Task: estimate the HSE06 result for substitutional Zn on the B site in cubic boron nitride (charge +1, spin 1, about C3v symmetry, nucleus: N with 4 B at 1.55 to 1.57 Å, 2.38 Å from the atom with the most spin, mean of 3 alike).
Answer: principal ¹⁴N hyperfine value (smallest in size) 0.15 MHz, principal ¹⁴N hyperfine value (middle in size) 0.17 MHz, principal ¹⁴N hyperfine value (largest in size) 3.98 MHz and core-polarization part of the isotropic ¹⁴N hyperfine coupling -1.27 MHz

Task: estimate the HSE06 result for Ge on Al's site next to Ti on Al's site in wurtzite AlN (P63mc) (charge -1, spin 1/2, about Cs symmetry, nucleus: N with 3 Al at 1.86 to 1.88 Å and 1 Ti at 2.06 Å, 2.06 Å from the atom with the most spin, mean of 2 alike).
Answer: principal ¹⁴N hyperfine value (smallest in size) 0.54 MHz, principal ¹⁴N hyperfine value (middle in size) -2.46 MHz, principal ¹⁴N hyperfine value (largest in size) -2.88 MHz and core-polarization part of the isotropic ¹⁴N hyperfine coupling -0.37 MHz

Q: What does HSE06 give for Sc on Ga's site next to interstitial F in wurtzite GaN (P63mc) (charge 0, spin 1/2, about Cs symmetry, nucleus: N with 3 Ga at 1.89 to 1.95 Å and 1 F at 2.17 Å, with the most spin) (remark: this charge is never the stable one)?
A: The principal ¹⁴N hyperfine value (smallest in size) is -6.04 MHz, the principal ¹⁴N hyperfine value (middle in size) is -6.17 MHz, the principal ¹⁴N hyperfine value (largest in size) is 111 MHz and the core-polarization part of the isotropic ¹⁴N hyperfine coupling is -39.9 MHz.